Calculated properties

## Au (space group Fm-3m, no. 225), decohesion at a (111) layer of tin atoms substituting for gold, 3.39 Sn per nm² or 1 per 4 primitive cells of the plane, neutral cell, cut between atomic planes 2.38 Å apart
r2SCAN+rVV10 on r2SCAN geometries results
remark: the same calculation in r2SCAN missed its lab check
change in the relaxed work of separation per Sn atom (its segregation energy from the crystal to the new surface, negative if it embrittles): -0.80 eV
relative change in the relaxed work of separation (from the pure crystal's): -17.8 %